Simulation summary

At the LAK on r2SCAN geometries level, Fd-3m Ge_(1−x)As_x with x = 1.56% (6.8×10²⁰ substitutional As atoms per cm³) (neutral dopants on a regular lattice, r2SCAN cell of the dopant-free crystal, SOC off, L valley used for the CBM) (remark: the same calculation in HSE06 missed its lab check) shows a computed band gap change of the undoped host at the same electron concentration in a jellium background of -0.007 eV.
According to r²SCAN, InGaZnO4 (R3m) with Zr on 25% of the Zn sites (3.1×10²¹ cm⁻³) (crystal with Ga and Zn in separate layers, periodic array of neutral dopants, at the undoped r2SCAN lattice, no spin-orbit coupling) (remark: the same calculation in HSE06 missed its lab check) has a computed band gap change of the undoped host at the same electron concentration in a jellium background of -0.028 eV, an optical band gap widening (undoped host, same electron concentration, jellium background) of 2.698 eV, an electron optical effective mass (undoped host, same electron concentration, jellium background) of 0.786 mₑ and an unscreened plasma energy ħω_p of the undoped host at the same electron density in jellium of 3.28 eV.
According to TASK on r2SCAN geometries, Ga-site-doped GaN (P63mc, [Ge]/([Ge]+[Ga]) = 6.25%, N_Ge = 2.7×10²¹ cm⁻³) (neutral dopants on a regular lattice, r2SCAN cell of the dopant-free crystal, SOC off) (remark: the same calculation in HSE06 missed its lab check) has a computed band gap change of the undoped host at the same electron concentration in a jellium background of -0.101 eV, an optical band gap widening (undoped host, same electron concentration, jellium background) of 2.148 eV, an electron optical effective mass (undoped host, same electron concentration, jellium background) of 0.601 mₑ and an unscreened plasma energy ħω_p of the undoped host at the same electron density in jellium of 2.51 eV.
According to HSE06 on r2SCAN geometries, SnO2 (P42/mnm) with Cl on 1.56% of the O sites (8.6×10²⁰ cm⁻³) (periodic array of neutral dopants, at the undoped r2SCAN lattice, site symmetry mm2, no spin-orbit coupling) (remark: this method missed its lab check; another form is close in energy, and other methods may prefer it) has a computed band gap change of the undoped host at the same electron concentration in a jellium background of -0.086 eV, an optical band gap widening (undoped host, same electron concentration, jellium background) of 1.238 eV, an electron optical effective mass (undoped host, same electron concentration, jellium background) of 0.354 mₑ and an unscreened plasma energy ħω_p of the undoped host at the same electron density in jellium of 1.83 eV.